amorphous SiO2 surface with an OH density of 4.1 nm⁻², reaction O-H* + HfCp2Me2 → O-Hf(C5H5)2Me* + CH4 (HfCp2Me2 = bis(cyclopentadienyl)dimethylhafnium) at a full inhibitor layer of acetic acid (bound by AcOH + OH* → C2H3O2* + H2O; 3.4 per nm²), 1.45 nm² cell, gas at 10 Pa by transition-state theory on rev-vdW-DF2//r2SCAN+rVV10 (remark: not checked against measurements; one patch of a glass that a learned potential made; the slab has a lower form; with estimated vibrations) -> base-10 logarithm of the unimolecular rate constant from the adsorbed state in s⁻¹ at 250 °C -2.7
amorphous HfO2 surface with an OH density of 6.7 nm⁻², reaction O-H* + HfCl4 → O-HfCl3* + HCl at a full inhibitor layer of pyrrole (bound by pyrrole + OH* → C4H4N* + H2O; 3.3 per nm²), 1.19 nm² cell, gas at 10 Pa by transition-state theory on rev-vdW-DF2//r2SCAN+rVV10 (remark: not checked against measurements; from a constrained structure, not a true saddle; one patch of a glass that a learned potential made; the true top may be higher; with estimated vibrations) -> base-10 logarithm of the unimolecular rate constant from the adsorbed state in s⁻¹ at 250 °C 2.0
amorphous Al2O3 surface with an OH density of 7.2 nm⁻², reaction BuPO3H2 → O2P(OH)Bu* + H* (by O-H scission; BuPO3H2 = butylphosphonic acid), 1.11 nm² cell, gas at 10 Pa by transition-state theory on ωB97M-V//r2SCAN+rVV10 (remark: r2SCAN+rVV10 missed its lab check on sticking probabilities; one patch of a glass that a learned potential made; other bonds change too; the slab has a lower form; with estimated vibrations) -> base-10 logarithm of the unimolecular rate constant from the adsorbed state in s⁻¹ at 250 °C 7.6
bare ruthenium(0001), reaction Hf(NMe2)4 → C8H23HfN4* + H* (by C-H scission; Hf(NMe2)4 = tetrakis(dimethylamido)hafnium) at a full inhibitor layer of acetylacetone (enol) (bound by Hacac → C5H7O2* + ½ H2; 2.5 per nm²), less one molecule per cell,, 1.57 nm² cell, gas at 10 Pa by transition-state theory on optB88-vdW//r2SCAN+rVV10 (remark: not checked against measurements; with estimated vibrations) -> base-10 logarithm of the unimolecular rate constant from the adsorbed state in s⁻¹ at 250 °C 4.1
amorphous Si3N4, surface groups: 4.3 NH2/nm² + 4.3 NH/nm², reaction [C2H3O2]* + Hf(MeCp)2Me(OMe) → Me* + [C2H3O2]Hf(MeCp)2(OMe) (Hf(MeCp)2Me(OMe) = methoxo(methyl)bis(methylcyclopentadienyl)hafnium) at a full inhibitor layer of acetic acid (bound by AcOH + NH2* → C2H3O2* + NH3; 4.3 per nm²), less one molecule per cell,, 1.16 nm² cell, gas at 10 Pa by transition-state theory on rev-vdW-DF2//r2SCAN+rVV10 (remark: not checked against measurements; an unconfirmed saddle; its edge-sharing tetrahedra may be unusually reactive; one patch of a glass that a learned potential made; the slab has a lower form; with estimated vibrations) -> base-10 logarithm of the unimolecular rate constant from the adsorbed state in s⁻¹ at 250 °C -11.8
Cu2O(100) with a bridging OH density of 5.6 nm⁻², as a model of the native oxide on Cu, reaction O-H* + HfCl4 → O-HfCl3* + HCl at a full inhibitor layer of aniline (bound by aniline + OH* → C6H6N* + H2O; 4.2 per nm²), 1.43 nm² cell, gas at 10 Pa by transition-state theory on optB88-vdW//r2SCAN+rVV10 (remark: not checked against measurements; with estimated vibrations) -> base-10 logarithm of the unimolecular rate constant from the adsorbed state in s⁻¹ at 250 °C -5.3
bare tungsten(110), reaction Hf(NMe2)4 → Hf(NMe2)3* + NMe2* (Hf(NMe2)4 = tetrakis(dimethylamido)hafnium) at a full inhibitor layer of butylphosphonic acid (bound by BuPO3H2 → PC4H10O3* + ½ H2; 5.4 per nm²), less one molecule per cell,, 1.48 nm² cell, gas at 10 Pa by transition-state theory on rev-vdW-DF2//r2SCAN+rVV10 (remark: not checked against measurements; from a constrained structure, not a true saddle; the inhibitors move aside, over an unknown barrier; the reference layer relaxed to a lower form; with estimated vibrations) -> base-10 logarithm of the unimolecular rate constant from the adsorbed state in s⁻¹ at 250 °C -75.3
native oxide of Co metal (wurtzite CoO(0001) model, 5.7 bridging OH groups per nm²), reaction HfCl4 → HfCl3* + Cl* at a full inhibitor layer of acetic acid (bound by AcOH + OH* → C2H3O2* + H2O; 5.7 per nm²), less one molecule per cell,, 1.40 nm² cell, gas at 10 Pa by transition-state theory on rev-vdW-DF2//r2SCAN+rVV10 (remark: not checked against measurements; from a constrained structure, not a true saddle; this method nearly closes the oxide's gap; with estimated vibrations) -> base-10 logarithm of the unimolecular rate constant from the adsorbed state in s⁻¹ at 250 °C 8.3
bare molybdenum(110), reaction [C5H14NSi]* + Mo(NMe2)4 → NMe2* + [C5H14NSi]Mo(NMe2)3* (Mo(NMe2)4 = tetrakis(dimethylamido)molybdenum) at a full inhibitor layer of (dimethylamino)trimethylsilane (bound by SiMe3(NMe2) → SiC5H14N* + ½ H2; 2.0 per nm²), 1.54 nm² cell, gas at 10 Pa by transition-state theory on rev-vdW-DF2//r2SCAN+rVV10 (remark: not checked against measurements; an unconfirmed saddle; with estimated vibrations) -> base-10 logarithm of the unimolecular rate constant from the adsorbed state in s⁻¹ at 250 °C -8.7